Calculated properties

Compound; Functional; Remark; Result; experimental value
fcc Ni (100)/cubic LaZn (100); r2SCAN+rVV10; -; "ideal work of separation 3.69 J m-2; minimum distance across the interface d_min 2.29 Å; contact potential across the interface 0.972 eV"; -
monoclinic Ir₄Si₅ (101̄)/α-W (100), coincidence cell 2; r2SCAN+rVV10; -; "ideal work of separation 4.64 J m-2; minimum distance across the interface d_min 2.40 Å; contact potential across the interface 0.442 eV"; -
Fe(110) on ZrO2(101) (tetragonal zirconia structure); r2SCAN+rVV10; this method failed a lab check: a work of adhesion's change between two substrates; "ideal work of separation 1.66 J m-2; min(W_sep, 2γ_metal) 1.66 J m-2; contact angle (CA) 115 degrees"; Fe on ZrO2: work of adhesion = 1.37 J/m² (liquid metal, in Ar + H2, sessile drop contact angle)
cubic LaTe (100)/cubic CsPbCl₃ (100); r2SCAN+rVV10; this method failed a lab check: work of separation; ideal work of separation 0.601 J m-2; -
tetragonal Ni₃P (110)/orthorhombic ZrSi (111); r2SCAN+rVV10; -; "ideal work of separation 2.77 J m-2; minimum distance across the interface d_min 2.17 Å; contact potential across the interface 0.693 eV"; -
monoclinic SrGa₄O₇ (100)/tetragonal CdAs₂ (110); r2SCAN+rVV10; -; "ideal work of separation 1.28 J m-2; minimum distance across the interface d_min 2.15 Å; interface dipole potential step ΔV 1.50 eV"; -
V (110) in contact with rutile-type MgF₂ (100); r2SCAN+rVV10; this method failed a lab check: a work of adhesion's change between two substrates; "ideal work of separation 0.840 J m-2; min(W_sep, 2γ_metal) 0.844 J m-2; contact angle (CA) 135 degrees"; -
orthorhombic AlTaO₄ (001)/hexagonal MgTe (101̄0); r2SCAN+rVV10; -; "ideal work of separation 0.544 J m-2; minimum distance across the interface d_min 1.99 Å; interface dipole potential step ΔV -0.977 eV"; -
trigonal BaSb₂O₆ (101̄1)/cubic SrO (100); r2SCAN+rVV10; -; "ideal work of separation 1.37 J m-2; minimum distance across the interface d_min 2.05 Å; interface dipole potential step ΔV 2.24 eV"; -
Pm-3m NbIr3(100) on P4/nmm SrHBr(001); r2SCAN+rVV10; this method failed a lab check: work of separation; ideal work of separation 0.712 J m-2; -
rhombohedral KLaS₂ (101̄4)/antiperovskite Sr₃BiN (110); r2SCAN+rVV10; -; "ideal work of separation 0.680 J m-2; minimum distance across the interface d_min 2.18 Å; interface dipole potential step ΔV 0.904 eV"; -
trigonal CaMg₂As₂ (0001)/tetragonal GeO₂ (100); r2SCAN+rVV10; -; "ideal work of separation 0.829 J m-2; minimum distance across the interface d_min 1.95 Å; interface dipole potential step ΔV -2.35 eV"; -
Fm-3m Al(100) on P-31c Ti3O(0001), fit 2; r2SCAN+rVV10; -; "ideal work of separation 3.68 J m-2; minimum distance across the interface d_min 2.60 Å; contact potential across the interface -0.433 eV"; -
tetragonal InGaP₂ (112) [zincblende (110)]/cubic InSb (110); r2SCAN+rVV10; -; "ideal work of separation 0.706 J m-2; minimum distance across the interface d_min 2.56 Å; interface dipole potential step ΔV 0.282 eV"; -
monoclinic PbTi₃O₇ (100)/tetragonal CuGaS₂ (110); r2SCAN+rVV10; -; "ideal work of separation 0.846 J m-2; minimum distance across the interface d_min 1.83 Å; interface dipole potential step ΔV -1.27 eV"; -
monoclinic SrBi₂O₄ (100)/tetragonal GeO₂ (100); r2SCAN+rVV10; -; "ideal work of separation 0.336 J m-2; minimum distance across the interface d_min 3.19 Å; interface dipole potential step ΔV -0.818 eV"; -
Pbcn W2C(010) on F-43m ZnS(110); r2SCAN+rVV10; this method failed a lab check: work of separation; ideal work of separation 2.22 J m-2; -
cubic ScAl₃ (110)/monoclinic ZrS₃ (001); r2SCAN+rVV10; this method failed a lab check: work of separation; ideal work of separation 1.67 J m-2; -
P4/nmm BaHCl(001) on P42/mnm TiO2(100), fit 2; r2SCAN+rVV10; -; "ideal work of separation 0.220 J m-2; minimum distance across the interface d_min 3.01 Å; interface dipole potential step ΔV 0.126 eV"; -
monoclinic Ir₄Si₅ (101̄)/cubic CoSi₂ (111); r2SCAN+rVV10; -; "ideal work of separation 2.90 J m-2; minimum distance across the interface d_min 2.32 Å; contact potential across the interface -0.670 eV"; -
P63mc AlN(11-20) on Pm-3m K3AuO(110); r2SCAN+rVV10; -; "ideal work of separation 0.315 J m-2; minimum distance across the interface d_min 2.85 Å; interface dipole potential step ΔV 1.13 eV"; -
trigonal MgBr₂ (0001)/hexagonal ScAl₃C₃ (0001); r2SCAN+rVV10; -; "ideal work of separation 0.357 J m-2; minimum distance across the interface d_min 3.12 Å; interface dipole potential step ΔV 0.122 eV"; -
P21/m Bi2In4S9(101) on P-3m1 ThCu2P2(0001); r2SCAN+rVV10; -; "ideal work of separation 0.562 J m-2; minimum distance across the interface d_min 2.37 Å; interface dipole potential step ΔV -0.989 eV"; -
Pnma LaInO3(110) on R-3m Al4C3(0001); r2SCAN+rVV10; -; "ideal work of separation 1.17 J m-2; minimum distance across the interface d_min 1.84 Å; interface dipole potential step ΔV -1.14 eV"; -
cubic CoSi (110)/tetragonal ZnSiAs₂ (110); r2SCAN+rVV10; this method failed a lab check: work of separation; ideal work of separation 1.57 J m-2; -
fcc Pt (111)/α-SeO₂ (100); r2SCAN+rVV10; this method failed a lab check: work of separation; ideal work of separation 0.459 J m-2; -
rhombohedral MgPSe₃ (0001)/hexagonal ZnO (0001)A; r2SCAN+rVV10; -; "ideal work of separation 1.20 J m-2; minimum distance across the interface d_min 1.62 Å; interface dipole potential step ΔV 0.524 eV"; -
P-3m1 Ni2In3(0001) on Pm-3m LaZn(100), fit 4; r2SCAN+rVV10; -; "ideal work of separation 2.50 J m-2; minimum distance across the interface d_min 2.51 Å; contact potential across the interface 0.348 eV"; -
cubic CeO₂ (111)/hexagonal ZnO (0001)B, coincidence cell 2; r2SCAN+rVV10; -; "ideal work of separation 1.42 J m-2; minimum distance across the interface d_min 2.10 Å"; -
cubic GaP (110)/monoclinic Ga₂Se₃ (010); r2SCAN+rVV10; -; "ideal work of separation 1.38 J m-2; minimum distance across the interface d_min 2.32 Å; interface dipole potential step ΔV 0.527 eV"; -
trigonal GeO₂ (101̄0)/rhombohedral MgCN₂ (112̄0), coincidence cell 2; r2SCAN+rVV10; -; "ideal work of separation 1.19 J m-2; minimum distance across the interface d_min 1.85 Å; interface dipole potential step ΔV 2.14 eV"; -
tetragonal NaMgAs (001)/trigonal Te (101̄0); r2SCAN+rVV10; -; "ideal work of separation 0.512 J m-2; minimum distance across the interface d_min 2.73 Å; interface dipole potential step ΔV -1.68 eV"; -